{"formula": "InMg2Rh3", "sg": "P4/mmm, tetragonal", "xc": "PET-MAD-S 1.6 (machine-learned potential)", "minimum optical phonon frequency ω_min at the Γ point (imaginary modes negative) [cm-1]": 97.77}